## short-circuited W(110)/ZrO₂(001)/W(110) capacitor with a polar Pca2_1 film, 8 cation planes thick, bcc W strained to fit the film, abrupt single-domain model, polarization counted from cubic fluorite, with 1/2 N added for each outermost cation at its top interface, polarized toward the top interface
PBEsol on r²SCAN+rVV10 geometries results
remark: not checked against measurements; includes any change in the interface's reconstruction
uncorrected N incorporation energy at the stoichiometric interface, referenced to N₂ at 0 K: -2.15 eV per N added

## β-Si₃N₄(0001) (6.0 NH₂/nm², 6.0 NH/nm²), Zr atom (in a molecule with no bond to the surface; bonded to 4 N) of intact adsorbed Zr(NEtMe)4, coverage 0.67 per nm²
r²SCAN on r²SCAN+rVV10 geometries results
initial-state Bader charge of Zr (no core hole): 2.33 e
Bader charge of Zr with the core hole (hole charge included): 2.22 e
increase in the adsorbate's Bader electron population with the core hole (an overestimate of the charge transfer): 0.07

## amorphous ternary oxide containing indium and gallium in a mole ratio of 1 to 2, Ga atom (neighbours O at 1.79, 1.83, 1.86 and 1.90 Å; nearest metal Ga at 2.92 Å; 2.4 Å from the defect) at interstitial H (charge +1; as a hydroxyl; nearest metals Ga at 2.4 Å, Ga at 2.4 Å, Ga at 3.0 Å, Ga at 3.1 Å and In at 3.4 Å)
r²SCAN results
remark: not checked against measurements; a learned potential made the glass; without the cell's charged background, about 0.2 eV higher per unit of positive charge; with the core hole its sign may differ
initial-state gallium 1s core-electron binding energy minus its mean value in the film without defects: 0.49 eV
initial-state chemical shift of the Ga 1s XPS binding energy from the same atom's defect-free value: 0.76 eV

## gas-phase formation of WOI₄ and HF from WOFI₃ and HI by protonolysis
ωB97X-D3(BJ) results
change in entropy from reactants to products at 298 K and 1 bar: -17.3 J/(mol K)
change in zero-point energy on reaction: 5.7 kJ/mol

## hydroxylated β-Ga2O3(010), with 5.8 terminal OH and 5.8 bridging OH per nm², reaction O-H* + ZnCl2 → O-ZnCl* + HCl (first ligand exchange), 1.37 nm² cell
RPBE//r²SCAN+rVV10 results
remark: r2SCAN+rVV10 missed its lab check on barriers; a higher saddle may lie on the way; a lower path may exist; the saddle covers only a later part of the step
activation energy from the adsorbed state: 1.55 eV

## Ni₂AuSn₄ [R3̄m]
r²SCAN results
remark: not checked against measurements
Sn s-state weight in the summed PDOS at E_F: 14 %
Sn p-state weight in the summed PDOS at E_F: 43 %

## solid Fe(C17H29)(C17H23) (C17H29 has SMILES CC(C)(C)c1cc(C(C)(C)C)[c-](C(C)(C)C)c1, C17H23 has SMILES CC(C)(C)c1c[c-](C(C)(C)C)c2ccccc12), molecular crystal, space group P21/c, 4 formula units per primitive cell
r²SCAN+rVV10//rev-vdW-DF2 results
remark: the same calculation in rev-vdW-DF2 missed its lab check on differences between like compounds
electronic energy change on sublimation (no vibrational terms): 153.0 kJ/mol
sublimation enthalpy at 298 K, estimated as the static lattice energy magnitude minus 2RT: 148.1 kJ/mol

## the aqueous cleavage of the Si-Ge bond of SiH(GeH3)(OH)-GeH3 (a cluster model of SiGe) by acid hydrolysis with H3O⁺, 3 further explicit waters, etchant at 1 mol/L, direct path with no adduct
ωB97M-V/SMD//B3LYP-D4 results
remark: this method missed its lab check; probably too high, as the hydronium must stay beside the bond; ωB97M-V's barriers for Ge and SiGe are far above those from measured etch rates
Δ‡G at 25 °C (greatest increase from the reactants or any preceding local minimum): 133.9 kJ/mol
per-bond log10 TST rate (rate in s⁻¹) for 1 M etchant at T = 25 °C: -10.7
log10 of the bimolecular Eyring rate constant per bond (L mol⁻¹ s⁻¹, 25 °C, dilute limit): -10.7